Calculated properties

Formula & Space group & System & Method & Remark & Result \\
\hline
LaPd$_{2}$Al$_{4}$Si & P4/nmm & - & TASK & - & density of states within about 0.4 eV of the Fermi energy 0.301 states/eV per atom \\
Pd$_{14}$SnSb & P4/mmm & neutral Sn$_{Pd}$ (site 4 of 5), cell size N$_{atoms}$ = 32 & r²SCAN+rVV10 & - & density of states within about 0.4 eV of the Fermi energy 0.764 states/eV per atom \\
Zr4Ru7Ge6 & Im-3m & neutral Ru vacancy (12-fold site), 34-atom cell & DFT-HSE06 & - & density of states within about 0.4 eV of the Fermi energy 0.337 states/eV per atom \\
HfSi2 & C2/c & Na substituting for Si (next to 4 Hf and 4 Si), 1 in 20 & DFT-r2SCAN & - & density of states within about 0.4 eV of the Fermi energy 0.228 states/eV per atom \\
NiCu2Zn3 & P-3m1 & Pt substituting for Cu (site 3 of 3), 1 in 12 & DFT-r2SCAN & - & density of states within about 0.4 eV of the Fermi energy 0.345 states/eV per atom \\
LaCr$_{2}$Si$_{2}$C & P4/mmm & Sb$_{Cr}$, 1 out of 8 & DFT-PBEsol & - & density of states within about 0.4 eV of the Fermi energy 0.659 states/eV per atom; spin polarisation near the Fermi level 4.21 %; total spin moment per cell 3.257 Bohr magnetons; largest local spin magnetic moment μ$_{spin}$ 0.642 Bohr magnetons \\
Sc$_{3}$AsTe & P2$_{1}$/m & Bi$_{Sc}$ (12-fold site), 1 out of 18 & DFT-r2SCAN & - & density of states within about 0.4 eV of the Fermi energy 0.698 states/eV per atom \\
NaCd$_{4}$As$_{3}$ & R$\bar{3}$m & Ga$_{Cd}$ (4-fold site), 1 out of 16 & r²SCAN+D3(BJ) & - & density of states within about 0.4 eV of the Fermi energy 0.088 states/eV per atom \\
Ta$_{4}$W$_{3}$ & Fmmm & - & WC & - & density of states within about 0.4 eV of the Fermi energy 0.822 states/eV per atom \\
Al$_{4}$Zr$_{2}$C$_{5}$ & C2/m & Pb$_{Al}$ (site 1 of 2), 1 out of 12 & SG4 & - & density of states within about 0.4 eV of the Fermi energy 0.125 states/eV per atom \\
Au$_{2}$InSn$_{3}$ & P$\bar{6}$m2 & Al$_{Sn}$ (site 4 of 4), 1 out of 18 & DFT-HSE06 & doubtful & density of states within about 0.4 eV of the Fermi energy 0.410 states/eV per atom \\
rock-salt ScS & Fm-3m & - & DFT-PBEsol & - & density of states within about 0.4 eV of the Fermi energy 0.534 states/eV per atom \\
TaWCr4 & F-43m & neutral Cr vacancy, 24-atom cell & r²SCAN+rVV10 & - & density of states within about 0.4 eV of the Fermi energy 0.971 states/eV per atom \\
Ba$_{3}$AgSb$_{2}$O$_{9}$ & P$\bar{3}$m1 & neutral H$_{i}$, cell size N$_{atoms}$ = 45 & v2-sregTM & doubtful: a missing or small moment may come from starting with too little spin, or none & density of states within about 0.4 eV of the Fermi energy 0.196 states/eV per atom \\
PtGe$_{2}$ & Pnnm & Ag$_{Pt}$, 1 out of 8 & HSE12 & - & density of states within about 0.4 eV of the Fermi energy 0.241 states/eV per atom \\
TiPd$_{5}$Si & P4/mmm & neutral V$_{Pd}$ (11-fold site), cell size N$_{atoms}$ = 28 & DFT (LDA) & - & density of states within about 0.4 eV of the Fermi energy 0.598 states/eV per atom \\
HfZrCTe & P$\bar{3}$m1 & Ti$_{Hf}$, 1 out of 8 & DFT-r2SCAN & - & density of states within about 0.4 eV of the Fermi energy 0.264 states/eV per atom \\
La$_{2}$Pt$_{3}$InSi$_{4}$ & P$\bar{4}$m2 & neutral V$_{La}$, cell size N$_{atoms}$ = 30 & DFT-PBEsol & - & density of states within about 0.4 eV of the Fermi energy 0.353 states/eV per atom \\
La$_{2}$Ni$_{4}$AlP$_{3}$ & P$\bar{4}$m2 & neutral V$_{P}$ (4-fold site), cell size N$_{atoms}$ = 30 & DFT-HSE06 & - & density of states within about 0.4 eV of the Fermi energy 0.447 states/eV per atom \\
ordered Sc$_{2}$LiAl$_{1.5}$Ga$_{0.5}$ & Amm2 & - & HSE12s & - & density of states within about 0.4 eV of the Fermi energy 0.583 states/eV per atom; energy relative to the composition-weighted average of Sc$_{2}$LiGa$_{2}$ and Sc$_{2}$LiAl$_{2}$ in their P4/mbm forms 0.871 meV atom⁻¹ \\
ordered LaNi$_{2}$Sb$_{0.5}$As$_{1.5}$ & P$\bar{4}$m2 & Si$_{Sb}$, 1 out of 4 & r²SCAN+SOC & - & density of states within about 0.4 eV of the Fermi energy 0.530 states/eV per atom \\
CoNi$_{2}$Sn$_{4}$ & R$\bar{3}$m & - & DFT-HSE06 & - & density of states within about 0.4 eV of the Fermi energy 0.360 states/eV per atom \\
AlB2-type ScB$_{2}$ & - & Mn$_{Sc}$, 1 out of 8 & DFT-HSE06 & - & density of states within about 0.4 eV of the Fermi energy 0.195 states/eV per atom; spin polarisation near the Fermi level -17.75 %; largest local spin magnetic moment μ$_{spin}$ 3.965 Bohr magnetons \\
ordered Sn$_{0.5}$Ge$_{0.2}$Si$_{0.3}$ & Imm2 & - & DFT (LDA) & - & density of states within about 0.4 eV of the Fermi energy 0.118 states/eV per atom \\